| Crystal | Symmetry | measured | Theory | Result |
|---|---|---|---|---|
| BiGaO3 | Pnma | - | r2SCAN shifted to the HSE06 gap | na(589 nm) 2.48; refractive index along the b axis at 589 nm 2.52; refractive index n in the crystallographic c direction at λ = 589 nm 2.52 |
| Cs2RbPaS4 | P2/m | - | r2SCAN+rVV10 shifted to the HSE06 gap | 589 nm refractive index along an indicatrix axis inclined at 50° to a 2.06; refractive index along the b axis at 589 nm 2.23; refractive index (589 nm, 32° from c) 2.28 |
| RbEr(SeO3)Cl2 | P21/c | - | r2SCAN shifted to the HSE06 gap | refractive index (589 nm, 31° from c) 1.66; refractive index along the b axis at 589 nm 1.66; 589 nm refractive index along an indicatrix axis inclined at 16° to a 1.72 |
| C2H5Cu2N5O5S | P2_1/c, monoclinic | - | r2SCAN+rVV10 shifted to the HSE06 gap | 589 nm refractive index along an indicatrix axis inclined at 54° to a 1.69; refractive index along the b axis at 589 nm 1.95; refractive index (589 nm, 20° from c) 1.95 |
| NaH2PO4·2H2O | P2_12_12_1, orthorhombic | refractive index = 1.4629 (at 589 nm), refractive index = 1.4629 (single value) | r2SCAN shifted to the HSE06 gap | na(589 nm) 1.46; refractive index along the b axis at 589 nm 1.48; refractive index n in the crystallographic c direction at λ = 589 nm 1.50 |
| MgCr2O2(PO4)2 | P1, triclinic | - | r2SCAN+U shifted to the HSE06 gap | refractive index (589 nm, 12° from c) 1.49; 589 nm refractive index along an indicatrix axis inclined at 16° to b 2.01; 589 nm refractive index along an indicatrix axis inclined at 39° to a 2.04 |
| K2P3 | Fmmm, orthorhombic | - | r2SCAN+rVV10 shifted to the HSE06 gap | na(589 nm) 3.20; refractive index along the b axis at 589 nm 2.30; refractive index n in the crystallographic c direction at λ = 589 nm 4.18 |
| VP2H8Br6 | I4/m | - | r2SCAN+rVV10 shifted to the HSE06 gap | refractive index at 589 nm (E ⊥ c) 2.25; refractive index n in the crystallographic c direction at λ = 589 nm 2.91 |
| Tl3Np3ZrS8 | R-3m, rhombohedral | - | r2SCAN+rVV10 shifted to the HSE06 gap | refractive index at 589 nm (E ⊥ c) 3.36; refractive index n in the crystallographic c direction at λ = 589 nm 2.84 |
| CdAsO2F | P2_1/m, monoclinic | - | r2SCAN shifted to the HSE06 gap | refractive index nearly perpendicular to (100) at a wavelength of 589 nm 1.83; refractive index (589 nm, 8° from c) 1.93; refractive index along the b axis at 589 nm 2.03 |
| Li2AgHgF6 | P1, triclinic | - | r2SCAN shifted to the HSE06 gap | 589 nm refractive index along an indicatrix axis inclined at 60° to a 1.58; 589 nm refractive index along an indicatrix axis inclined at 32° to b 1.78; refractive index (589 nm, 29° from c) 1.79 |
| Na2CuO2 | Immm, orthorhombic | - | r2SCAN shifted to the HSE06 gap | na(589 nm) 2.49; refractive index along the b axis at 589 nm 1.80; refractive index n in the crystallographic c direction at λ = 589 nm 1.99 |